DFT results

RbMoPO5Cl (100) surface (P4/nmm), 12.9 Å film
functional: SOGGA
remark: doubtful: it includes the strain energy of another functional's geometry
surface energy: 0.36 J/m2

MgZrNi2 (010) surface (Amm2), 6.7 Å film
functional: HSE06
remark: doubtful: it includes the strain energy of another functional's geometry
surface energy: 1.68 J/m2

Sc5AuAl4 (P4/mmm), (110) surface, 9.5 Å film
functional: r2SCAN+SOC
remark: doubtful: it includes the strain energy of another functional's geometry
surface energy: 1.34 J/m2

In3Al2AsSb4 (100) surface (C2), 5.0 Å film
functional: r2SCAN+SOC
remark: doubtful: it includes the strain energy of another functional's geometry
surface energy: 0.76 J/m2

BaIr (11-20) surface (P63/mmc), 10.5 Å film
functional: PBEsol
remark: doubtful
surface energy: 0.78 J/m2

HfTaMn2 (P4/mmm), (110) surface, 4.3 Å film
functional: LDA
remark: doubtful: it includes the strain energy of another functional's geometry
surface energy: 2.95 J/m2

Y2Cu2GeSn (11-20) surface (P3m1), 8.7 Å film
functional: HISS
remark: doubtful: it includes the strain energy of another functional's geometry
surface energy: 1.44 J/m2

AgCu5 (110) surface (Amm2), 5.5 Å film
functional: EAM (force field)
surface energy: 1.30 J/m2

Al3As2Sb (Pmn21), (010) surface, 12.4 Å film
functional: HSE06
surface energy: 0.64 J/m2

Mg8ScPt6 (10-11) surface (R-3), 12.3 Å film
functional: optB88-vdW
remark: doubtful: it includes the strain energy of another functional's geometry
surface energy: 1.29 J/m2

TiMnAl2 (110) surface (P4/mmm), 5.9 Å film
functional: PBEsol
surface energy: 2.00 J/m2

Mg2Pd4AuBi (R-3m), (11-20) surface, 6.8 Å film
functional: HSE06
remark: doubtful: it includes the strain energy of another functional's geometry
surface energy: 0.93 J/m2

In4GaPSb4 (010) surface (Cm), 6.7 Å film
functional: PET-OMat-S+D3(BJ) (machine-learned potential)
surface energy: 0.59 J/m2

NbCoAl (010) surface (Pnma), 3.9 Å film
functional: PET-OMat-S (machine-learned potential)
surface energy: 1.98 J/m2

CaY5Se6 (010) surface (C2/m), 12.1 Å film
functional: BEEF-vdW
remark: doubtful: it includes the strain energy of another functional's geometry
surface energy: 0.92 J/m2

Rh4InSn6 (I-42m), (100) surface, 10.3 Å film
functional: vdW-DF2
remark: doubtful: it includes the strain energy of another functional's geometry
surface energy: 0.80 J/m2

lithium metasilicate (110) surface (Cmc21), 4.7 Å film
functional: r2SCAN
surface energy: 1.10 J/m2

Ti4AgZn (110) surface (P4/mmm), 6.2 Å film
functional: r2SCAN+SOC
remark: doubtful: it includes the strain energy of another functional's geometry
surface energy: 2.09 J/m2

Sc2AlNbO7 (Cm), (010) surface, 13.3 Å film
functional: vdW-DF3-opt1
remark: doubtful: it includes the strain energy of another functional's geometry
surface energy: 1.39 J/m2

Ag5Cu3 (I4mm), (100) surface, 3.9 Å film
functional: r2SCAN
surface energy: 1.16 J/m2

CsTl2NbTe4 (001) surface (I-42m), 4.5 Å film
functional: PET-OMAD-S (machine-learned potential)
surface energy: 0.11 J/m2

NiCu3 (110) surface (P4/mmm), 8.8 Å film
functional: LDA
remark: doubtful: it includes the strain energy of another functional's geometry
surface energy: 2.21 J/m2

RuIr5 (110) surface (P4/mmm), 5.7 Å film
functional: r2SCAN+SOC
remark: doubtful: it includes the strain energy of another functional's geometry
surface energy: 3.17 J/m2

Au3Cu (10-11) surface (P63/mmc), 10.1 Å film
functional: SevenNet-l3i5 (machine-learned potential)
surface energy: 0.94 J/m2